Calculated properties

Within r²SCAN+rVV10, an S atom (in F3S; bonded to 3 F, and to O of the surface) of reacted SF4 (split into F3S (on O) and F (on Hf)) on monoclinic HfO2(-111) hydroxylated to 2.3 bridged and 2.3 terminal OH groups/nm² (adsorbed at a surface density of 0.76 × 10¹⁴ per cm²) (remark: other products may be lower) is found to have a S-F bond length (min) of 1.58 Å, a longest S–F bond of 1.70 Å, a S–O(surf) bond length of 1.73 Å and a z coordinate relative to the highest non-hydrogen atom of the slab without adsorbate of 0.8 Å.